r2SCAN run on HfO2 [Pca21], Li on Hf's site (remark: this charge state isn't settled) finished: Bader charge of the Li atom (defect charge +1) = 0.91 e
r2SCAN run on low-density amorphous InGaZnO4 (5.53 g/cm³), O atom (bonded to 1 In, 1 Ga and 1 Zn; 3.20 Å from the defect) at an O vacancy holding two H (charge +2; as one H on metal and a hydroxyl; the missing O was bonded to 1 In, 1 Ga and 1 Zn; nearest metals Zn at 1.9 Å, In at 2.1 Å, Ga at 2.7 Å, Zn at 3.4 Å and Zn at 3.4 Å) (remark: such values missed their lab check; a learned potential made the glass) finished: quadrupole coupling C_Q of ¹⁷O = 5.69 MHz, field-gradient asymmetry η = 0.73
r²SCAN+rVV10 run on polar orthorhombic Hf0.5Zr0.5O2 (space group 29) with a cation-site Si fraction of 6.25%, film constrained in plane to the (111) net of the polar phase, biaxially strained by -2%, own lowest-energy orientation, alloy modeled by one Hf15Zr15Si2O64 SQS (remark: not checked against measurements) finished: energy relative to the polar Pca21 film = 0.0 meV per formula unit
r²SCAN+rVV10 run on hydroxylated α-cristobalite SiO2(101) (single silanols, 4.9 OH/nm²), O atom (in C7H12HfNO2; bonded to O and Hf) of the adsorbed product of the step O-Hf(C5H5)(NMe2)2* + H2O2 → O-Hf(C5H5)(NMe2)(OOH)* + HNMe2 (earlier: HfCp(NMe2)3 binds at O-H and loses NMe2 as HNMe2), adsorbate coverage of 0.61 per nm² (remark: the product may have lower forms) finished: bond length O-O = 1.48 Å, bond length O-Hf = 1.99 Å, height above the adsorbate-free surface's top heavy atom = 2.4 Å
rev-vdW-DF2 run on B in place of one Ru atom 4.6 Å below the Ru(10-10) surface finished: height of B above the clean surface's top atoms = -5.16 Å, displacement of B from the lattice site = 0.64 Å, distance from B to the nearest Ru = 2.25 Å, Bader charge of B = -0.09 e, largest displacement of a host atom = 0.07 Å
PW6B95-D3(BJ)//ωB97X-D3(BJ) run on the gas-phase addition OsO4 + SiH4 → OsO2(SiH3O)(OH) (remark: not checked against measurements) finished: reaction enthalpy at 298 K = -202.9 kJ/mol
PBEsol + Boltzmann transport run on bcc Mo(100) with one surface Mo vacancy per cell, in-plane cell area 159 Å² (remark: the same calculation in r2SCAN missed its lab check; the bare face reconstructs in this cell) finished: diffuseness 1 - p of electron scattering (share of drift momentum lost, 0 if specular) = 0.723, added resistivity times thickness per surface of a thick film = 8.86 μΩ cm nm, diffuse-scattering cross-section per defect = 15.9 Å², rise in resistivity times thickness over the clean surface's, scaled to one defect per nm² = 1.95 μΩ cm nm
PBE0-D3(BJ)//ωB97X-D3(BJ) run on gaseous Co(NMe2), name: (dimethylamido)cobalt (remark: not checked against measurements; a ground state's spin is unsure; an electronic state is unsure) finished: adiabatic ionization energy = 6.60 eV, vertical electron affinity = 0.80 eV, adiabatic electron affinity = 0.94 eV